Calculated properties

SrAu5 [P6/mmm, no. 191], neutral missing gold atom (8-fold site), 54-site supercell, μ_Au at the Au-rich limit
functional: PET-MAD-S 1.6 (machine-learned potential)
ΔEf: 0.75 eV

TiWAl6 [P4/mmm, no. 123], neutral missing titanium atom, 32 atoms per supercell, pure elements as reference
functional: DFT (LDA)
remark: doubtful: it includes the strain energy of another functional's geometry
ΔEf: 2.97 eV

SnGe3O8 [Cmmm, no. 65], neutral missing oxygen atom (site 2 of 3), 24 atoms per supercell, pure elements as reference
functional: DFT-PBE
ΔEf: 4.08 eV

marcasite FeS2 [Pnnm], neutral Fe vacancy, 24-atom cell, Fe-rich
functional: PET-OMat-S (machine-learned potential)
ΔEf: 2.37 eV

MgCdSn2O6 [R3], neutral Mg vacancy, 40-atom cell, from the pure elements
functional: PET-OMat-S (machine-learned potential)
ΔEf: 8.67 eV

KLiTa2O6 [R3], neutral O vacancy (4-fold site), 30-atom cell, from the pure elements
functional: DFT (r2SCAN)
ΔEf: 6.54 eV

BiSbSe3, neutral missing bismuth atom in a sheet, 20 atoms per supercell, pure elements as reference
functional: DFT-PBE
ΔEf: 2.89 eV

MoVS4 [P-3m1, no. 164], neutral missing vanadium atom, 48 atoms per supercell, pure elements as reference
functional: MACE-MPA-0 (machine-learned potential)
remark: doubtful: it includes the strain energy of another functional's geometry
ΔEf: 4.72 eV